DFT results

compound, space group, case, theory, remark, formation energy [eV]
ordered Hf₀.₅Ti₀.₅Si₂, Pmma, "neutral missing Si atom (v(Si)) (site 1 of 4), 48-atom supercell, referenced to the pure elements", optB88-vdW, doubtful: it includes the strain energy of another functional's geometry, 0.3
Mg₂Pt₆B, Fm3̄m, "neutral Mg on the Pt site (Mg(Pt)), 36-atom supercell, referenced to the pure elements", AM05, doubtful: it includes the strain energy of another functional's geometry, -0.7
Pd₅Si, Cmcm, "neutral O in an interstitial position (Oᵢ), supercell of 36 atoms, under palladium-rich conditions", HSE, doubtful: it includes the strain energy of another functional's geometry, 1.1
K₃TiNb₂O₉, P3̄m1, "neutral Nb on the K site (Nb(K)) (site 2 of 2), 30-atom supercell, referenced to the pure elements", GGA-PBEsol, -, -1.4
W₃B, Cmcm, "neutral missing B atom (v(B)), supercell of 24 atoms, under boron-rich conditions", PET-OMAD-S (machine-learned potential), -, 2.6
Sc₂PdAg, Fm3̄m, "neutral missing Pd atom (v(Pd)), 32-atom supercell, referenced to the pure elements", HSE, doubtful: it includes the strain energy of another functional's geometry, 2.9
Ru₃Pd₂Ni₃Ge₈, Pm, "neutral native Ru interstitial (Ruᵢ), 32-atom supercell, referenced to the pure elements", r²SCAN, -, 2.7
SnGeSe4, Pc, "neutral Se vacancy (site 3 of 4), 36-atom cell, from the pure elements", r²SCAN, -, 1.3
BaRu₂Ge₂, Fddd, "neutral native Ru interstitial (Ruᵢ), 30-atom supercell, referenced to the pure elements", r2SCAN+SOC, doubtful: it includes the strain energy of another functional's geometry, 2.7
Y₃Sc₃IrTe₂, P31m, "neutral N in an interstitial position (Nᵢ), 27-atom supercell, referenced to the pure elements", MS0, doubtful: it includes the strain energy of another functional's geometry, -2.5
ScAg₂Zn, P4mm, "neutral Sc on the Zn site (Sc(Zn)), 32-atom supercell, referenced to the pure elements", PET-MAD-S 1.6 (machine-learned potential), -, 0.3
ordered GeSe₀.₅Te₀.₅, R3m, "neutral missing Te atom (v(Te)), 28-atom supercell, referenced to the pure elements", rev-vdW-DF2, -, 2.4
Ba3YHf2O9, P-3m1, "neutral Ba vacancy (site 1 of 2), 30-atom cell, from the pure elements", r²SCAN, -, 10.0
MnNi2Zn, P4/mmm, "neutral Ni vacancy, 32-atom cell, from the pure elements", GGA-PBEsol, doubtful: it relaxed to a cell whose proportions differ from the given one's by over 8%, 1.6
ordered Cs₀.₅Rb₀.₅NaSe, P4mm, "neutral native Na interstitial (Naᵢ), 24-atom supercell, referenced to the pure elements", HSE, doubtful: it includes the strain energy of another functional's geometry, 2.2
SrZn3Ga2, P6/mmm, "neutral O interstitial, 36-atom cell, from the pure elements", MACE-MPA-0 (machine-learned potential), -, -3.1